Computed values

AlBiSe3 (space group R-3c, no. 167) was studied in DFT (PBEsol), where its theoretical density equals 6.800 g/cm³, its mean nearest-neighbour distance equals 2.594 Å, its lattice constant a equals 7.057 Å, its lattice constant c equals 16.07 Å and its mean bond length between the Bi site and its 3 nearest neighbours equals 2.872 Å. Within DFT (PBEsol), Co2PtSi6 (space group P-3m1) is found to have a theoretical density of 6.506 g/cm³, a mean nearest-neighbour distance of 2.298 Å, a lattice constant a of 3.803 Å, a lattice constant c of 9.813 Å and a mean bond length between the Pt site and its 8 nearest neighbours of 2.494 Å. Within PBE+D3(BJ), ReNbSe4 (space group P-6m2, no. 187) is found to have a theoretical density of 8.198 g/cm³, a mean nearest-neighbour distance of 2.550 Å, a lattice constant a of 3.375 Å, a lattice constant c of 12.22 Å and a mean bond length between the Nb site and its 6 nearest neighbours of 2.581 Å. As measured, Ta2Si (tetragonal, I4/mcm) has a density of 13.54 g/cm³ (theoretical density). Ta2Si (space group P-3m1, no. 164) was studied in DFT (PBEsol), where its theoretical density equals 12.54 g/cm³, its mean nearest-neighbour distance equals 2.556 Å, its lattice constant a equals 3.290 Å, its lattice constant c equals 5.511 Å and its mean bond length between the Si site and its 6 nearest neighbours equals 2.556 Å.